Computed values

amorphous InGaZnO4 with 6.9 OH per nm², surface Ga atom (bonded to 4 O, and to O of the adsorbate; 2.3 Å below the adsorbate-free surface's top heavy atom) beside intact adsorbed iPrOH, coverage 0.86 per nm² | PBEsol ΔSCF on r²SCAN+rVV10 geometries (remark: its lab check passed, but had no case like this; one small patch, and a learned potential made the glass; the surface is metastable, as it has a lower form; its calibration, in a metal, may not carry over) | Ga 2p3/2 core-electron binding energy (CEBE) from the adsorbate-free substrate's vacuum level on a scale anchored to one measured line 1122.02 eV
amorphous SiO₂ surface with 4.1 OH groups per nm², band of the O-H stretch of OH bonded to Si (one mode per cell) at the reacting site before the step O-H* + O-MoCl4* → (O)2MoCl3* + HCl (earlier: MoCl5 binds at O-H and loses Cl as HCl), cell covering 1.5 square nanometres | rev-vdW-DF2 (remark: one small patch, and a learned potential made the glass) | mean internuclear distance r of the bonds taking part in the stretch 0.973 Å